Calculated properties

Formula & Symmetry & Case & Theory & Remark & Result \\
\hline
a Ga dangling bond (backed by two As and one O) near the interface of Al2O3 on cation-terminated In0.5Ga0.5As(001) & - & 0.4 Å into the In0.5Ga0.5As from interface 1, the upper cation-terminated (001) face of In0.5Ga0.5As against Al2O3 & HSE06 hybrid DFT & one site in one model & total spin magnetization in charge state -1 0.00 Bohr magnetons; d(Ga–O), shortest bond of the Ga atom, q = -1 2.074 Å; IAO atomic charge of Ga for the defect in charge state -1 0.20 e \\
interstitial O in amorphous InGaZnO4 & - & at a site where it rests at charge 0 as a peroxide ion, with O bonded to Ga at 1.88 Å, Zn at 1.98 Å, and O bonded to Zn at 2.02 Å, In at 2.45 Å, Fermi level at the conduction band minimum, against ½O2 & r2SCAN meta-GGA & a learned potential made the glass; not checked against measurements, and a related check on crystals missed; a single hole may be bound too weakly; one site in one model; includes a lasting rearrangement of the glass & defect formation energy, q = -1 -0.06 eV \\
solid Ga2(mmp)2Cl4 & - & molecular crystal, SG P21/c, 2 f.u./primitive cell & r2SCAN+rVV10//rev-vdW-DF2 & the same calculation in rev-vdW-DF2 missed its lab check on differences between like compounds; melting and decomposition are ignored & log10 vapour pressure (Pa) at 25 °C -7.8; log10 vapour pressure (Pa) at 150 °C -0.3; log10 vapour pressure (Pa) at 200 °C 1.6; log10 vapour pressure (Pa) at 250 °C 3.1; T$_{sub}$ at a vapor pressure of 1 Torr 489 K \\
aqueous conversion of [MoF3(OH)2(H2O)]⁻ (distorted octahedral, triplet) to [MoF3(OH)2]⁻ (trigonal bipyramidal, triplet) & - & equation balanced using liquid H2O & LC-ωPBE-D3(BJ)/SMD//B3LYP-D4 with no outer waters & not checked against measurements & standard-state Gibbs free energy change (25 °C) 1.9 kJ/mol \\
the product complex of the gas-phase ligand exchange Ir(acac)(CO)2 + SiH2Cl2 → IrCl(CO)2 + SiH2ClOC(CH3)(CHC(CH3)(O)) & - & singlet; acac: acetylacetonate & r2SCAN-D4//ωB97X-D3(BJ) & not checked against measurements & 298 K enthalpy referenced to the isolated reactants -25.4 kJ/mol \\
gas-phase reaction Al(C2H5)2Cp → Al(C2H5)Cp + C2H5 & - & - & a collision-limit estimate on ωB97M-V//PBE0-D3(BJ) with Lindemann falloff & not checked against measurements & log10 of the upper limit to the rate constant in s⁻¹ at 300 °C in 100 Pa of N$_{2}$ -8.1 \\
wurtzite Al$_{0.67}$Sc$_{0.33}$N:Si with 18.8% cation-site substitution and 6.25% of cation sites vacant for charge compensation & - & zero external stress, random alloy modelled by one Al$_{20}$Sc$_{16}$Si$_{9}$N$_{48}$ SQS, no domain walls & r2SCAN+rVV10 & this method missed its lab check & piezoelectric charge constant d33 22.7 pm/V; piezoelectric charge constant d31 -7.7 pm/V; piezoelectric charge constant d15 -1.9 pm/V; d$_{33}$,f of a substrate-clamped film along the c axis 13.25 pm/V \\
diamond cubic Si & Fd-3m & Sn on Si's site, neutral & r2SCAN + T-matrix and Boltzmann transport & this method missed its lab check & k$_{L}$ (300 K, defect conc. 1e17 cm⁻³) 164 W/m·K; κ$_{L}$ at 300 K with 1 × 10¹⁸ defects/cm³ 158 W/m·K; phonon thermal conductivity at 300 K and a defect density of 1 × 10¹⁹ cm⁻³ 133 W/m·K; lattice thermal conductivity (LTC) with 1 × 10^20 defects/cm^3 at T = 300 K 75.4 W/m·K; lattice thermal conductivity (LTC) with 1 × 10^21 defects/cm^3 at T = 300 K 25.7 W/m·K \\
tantalum(III) nitride (TaN) & Fm$\bar{3}$m & randomly distributed substitutional Si on Ta sites, concentration 6% on the tantalum sublattice, 2.9 per 100 sites overall & LDA on PBEsol geometries & the perfect host distorts too & g(E$_{F}$), electronic density of states per atom at the Fermi level 0.30 states/(eV atom) \\
the gas-phase dissociation ReO2F2 → ReO2F + F & - & - & ωB97M-V//ωB97X-D3(BJ) & not checked against measurements & bond dissociation energy (BDE) at 0 K 4.18 eV \\
WF6 adsorbed on bare TiN(111), ending in Ti & - & coverage 1.08 per nm², intact & r2SCAN+rVV10 & partly dissociated, with a bond stretched by over 18%; the slab's magnetism is unchecked; the slab's magnetism is probably much exaggerated; at best metastable, as a reacted form is lower in r2SCAN+rVV10 & distortion energy of the surface on adsorption 0.04 eV; distortion energy of the adsorbate, E$_{dist}$,ads 4.50 eV; adsorbate-slab interaction energy, excluding deformation energies -7.71 eV; ΔE$_{c}$,nl on adsorption (nonlocal dispersion term) -0.40 eV \\
free-standing (111) slab of monoclinic (P21/c) HfO$_{2}$ with 3 cation layers & - & 4 H$_{2}$O(ads) per side per cell, cell area 49 Å² & one-shot HSE06 on r2SCAN+rVV10 orbitals and geometries & not checked against measurements; sensitive to the arrangement of H & ionization potential change ΔI compared with the bare slab (bulk valence band top to vacuum level, both faces averaged) -1.09 eV \\